Computed values

GGA-PBE gives MgAu in Fd-3m a formation energy of -0.4 eV/atom.
In the lab, LaCl3 (P63/m) shows a formation enthalpy of -255.91 kcal/mol (298 K, solution calorimetry). r²SCAN+rVV10 gives LaCl3 in P63/mmc a formation energy of -2.6 eV/atom.
r²SCAN gives TlCu2GaSe4 in I-42m a formation energy of -0.4 eV/atom.
In experiments on BeCl2 (phase not stated), the formation enthalpy is -468.6 kJ/mol (298 K). r²SCAN0 gives BeCl2 in P-43n a formation energy of -1.7 eV/atom.